Calculated properties

* Ni2MgSrSi2 (space group P-3m1, No. 164): GGA-PBEsol electronic density of states near the Fermi level (within about 0.2 eV) 0.461 states/eV per atom
* body-centered cubic vanadium metal, +2% biaxial strain in the (111) plane, other dimensions held: r²SCAN electronic density of states near the Fermi level (within about 0.2 eV) 1.763 states/eV per atom, Fermi velocity averaged over the Fermi surface 3.934 10⁵ m/s, E(ε) − E(0) 12.86 meV per atom, half-trace of the in-plane stress tensor (compression negative) 7.430 GPa
* Rh4MoTi5 (space group P4/mmm, No. 123): WC electronic density of states near the Fermi level (within about 0.2 eV) 0.903 states/eV per atom
* GaMo2C (space group P-6m2, No. 187), +2.25% shear strain between [1-100] and [11-20]: LDA (remark: doubtful: the average over energy may be far from the value at the Fermi level itself, and can even change the other way) electronic density of states near the Fermi level (within about 0.2 eV) 0.576 states/eV per atom
* Mo2Hf3C2N3 (space group R3m, No. 160): r²SCAN electronic density of states near the Fermi level (within about 0.2 eV) 0.344 states/eV per atom
* Pd3MnFe4 (space group P4/mmm, No. 123): HSE electronic density of states near the Fermi level (within about 0.2 eV) 0.406 states/eV per atom, spin polarisation in the vicinity of the Fermi level -52.50 %, maximum spin magnetic moment on a single atom 3.792 Bohr magnetons
* CuNiSrSi (space group P63mc, No. 186), +1.6% uniaxial strain along [11-20], other dimensions held: v2-sregTM electronic density of states near the Fermi level (within about 0.2 eV) 0.459 states/eV per atom
* Zr2In2Se3S3 (space group Pm, No. 6): rev-vdW-DF2 electronic density of states near the Fermi level (within about 0.2 eV) 0.549 states/eV per atom